First-principles data

Q: What does CCSD(T)//ωB97X-D3(BJ) give for the gas-phase ion-pair formation e⁻ + SbCl2(NEtMe) → SbCl(NEtMe)⁺ + Cl⁻ + e⁻ (remark: not checked against measurements)?
A: The thermodynamic threshold (T = 0 K) is 6.61 eV.

Q: What does HSE06 give for interstitial Li (Li_i) in tetragonal PTO (P4mm) (remark: a lower state may be missing; this method missed its lab check)?
A: The highest stable defect charge state is 1 e and the minimum stable charge state is 0.00 e.

Task: estimate the PBEsol on HSE06 geometries result for a Ga–H defect pair (Ga_Hf–H_i) in ordered Hf0.5Zr0.5O2 (Pc) (polar orthorhombic phase, Hf and Zr in alternate (001) planes, charge -1, spin 1/2, about C1 symmetry, nucleus: Zr with 7 O at 2.03 to 2.28 Å, 3.28 Å from the atom with the most spin) (remark: this charge is never the stable one; the isotropic part lacks core polarization).
Answer: axial hyperfine parameter b of ⁹¹Zr (defined by A∥ = a + 2b) -0.61 MHz

Q: What does HSE06 on r²SCAN geometries give for an O atom (bonded to 1 In and 2 Ga at 1.87 to 2.27 Å) in non-crystalline In-Ga oxide of metal composition In:Ga = 3:1 (quenched, defect-free, sample ID 5) (remark: such values missed their lab check; a learned potential made the glass)?
A: The ¹⁷O quadrupole coupling C_Q (eQV_zz/h) is -4.31 MHz.

Q: What does PBEsol give for the band of the O-H stretch of weakly hydrogen-bonded OH bonded to Si (the higher in wavenumber of 2 such; 3 modes per cell) at the reacting site before the step O-H* + MoOCl4 → O-MoOCl3* + HCl on SiO2(101) (α-cristobalite, 4.9 single silanols/nm²) (cell area 1.6 nm²)?
A: The average length of the stretching bonds is 0.979 Å.

Task: estimate the harmonic transition-state theory on r²SCAN+rVV10//rev-vdW-DF2 result for the reaction Rh(acac)(cod)* → Rh(cod)* + acac* on Rh(111) precovered with 5.7 CO per nm² (1.57 nm² cell, acac: acetylacetonate, cod: 1,5-cyclooctadiene) (remark: the same calculation in rev-vdW-DF2 missed its lab check on clean surfaces' barriers; DFT didn't follow the whole path; the slab's lower magnetic state isn't used; may be too fast, as any rise to the separated fragments isn't counted).
Answer: log10(k_f/s⁻¹) at 200 °C 8.5, log10(k_f/s⁻¹) at 300 °C 9.6, log10(k_f/s⁻¹) at 400 °C 10.4 and log10 of the reactive sticking probability at 300 °C, assuming no blocking by the layer 0.0

Task: estimate the rev-vdW-DF2 result for AlH(CH3)* on Al-terminated RuAl(100) precovered by CH3* at 6.5 nm⁻² (surface cell area 1.07 nm²) (remark: this method missed its lab check on clean surfaces).
Answer: ΔE_f vs. Al(s) and CH4(g) 0.51 eV and E_ads − E_ads(clean surface), positive if weaker 0.32 eV

Task: estimate the r²SCAN+rVV10 result for the band of the wag of SiH2 bonded to two Si (one mode per cell) at the reacting site before the step H* + H* → H2(g) (with both atoms from the first of two neighbouring top atoms that aren't dimerised (SiH-H and GeH-H); each site atom also has an outer H) on Si(001)-2x1 with a chemisorbed H layer (cell area 2.4 nm²) (remark: not checked against measurements).
Answer: IR intensity per cell with the field normal to the surface 0.0 km/mol

Task: estimate the r²SCAN+rVV10 on rev-vdW-DF2 geometries result for an ordered monolayer of the alcohol C10H5F17O (R-OH → RO* + ½ H2, R = 1H,1H,2H,2H-perfluorodecyl) on bare (100)-oriented TiN surface (packing density 2.8 molecules/nm², 1 per supercell) (remark: not checked against measurements).
Answer: SAM formation energy per molecule vs the unfunctionalized surface and gas-phase precursor (negative if exothermic) -2.19 eV and surface work function prior to functionalisation 2.79 eV

Task: estimate the HSE06 result for a Mg–W defect pair (Mg_Hf–W_Hf) in baddeleyite-type hafnia (charge +1, spin 1/2, about C1 symmetry, nucleus: W with 7 O at 1.80 to 2.24 Å, part of the defect, 3.7 Å from the atom with the most spin) (remark: transition-metal guests' couplings missed their lab check; this charge is never the stable one; the isotropic part lacks core polarization; in a test radical the isotropic part was over 25% off the all-electron value).
Answer: axial hyperfine parameter b for ¹⁸³W (with A∥ = a + 2b) 0.03 MHz

Q: What does PBEsol at r²SCAN's lattice give for a vacancy–H defect pair (Va_As–H_i) in zincblende gallium arsenide (charge +2, C3v symmetry, local vibrational mode: the 2nd highest of 2, a bend or wag of H across its bond to Ga, 2-fold degenerate)?
A: The vibrational wavenumber in the harmonic approximation using a cell with 64 sites and a single k point is 442 cm⁻¹.

Q: What does PBEsol ΔSCF on r²SCAN+rVV10 geometries give for a surface Co atom (bonded to 9 Co, and to 2 C of the adsorbate; 0.3 Å above the adsorbate-free surface's top heavy atom) beside intact adsorbed CoCp(CO)2 on bare Co(0001) slab (adsorbed at an areal density of 1.19/nm²) (remark: its lab check passed, but had no case like this; its calibration, in a metal, may not carry over; about the mean of a spin-split line)?
A: The E_B(Co 2p3/2) (E_F = 0, calibrated to one experimental line) is 778.20 eV.